Simulation summary

Task: estimate the DD-PBE0 on r2SCAN geometries result for an added In atom in a-SiO2 (midgap Fermi level) (remark: not checked against measurements; a learned potential made the glass).
Answer: most stable charge state 1 e

Task: estimate the r2SCAN+rVV10 result for Ti/h-BN free-standing monolayer with a pentagon-heptagon grain boundary, tilt angle 21.8°, homoelemental B-B bonds (one Ti atom) (at the saddle point for penetration through the sheet).
Answer: energy required to deform the sheet 6.93 eV